initially unpassivated niobium (110) surface with nitrogen adsorbed to an areal density of 3.3 atoms/nm², 0.92 nm² cell; r2SCAN+rVV10 (remark: from a provisional projection); mean N-Nb ICOHP for added N bonded to 5 Nb: -3.77 eV; ICOBI_avg (N–Nb) for added N with 5 N–Nb bonds: 0.55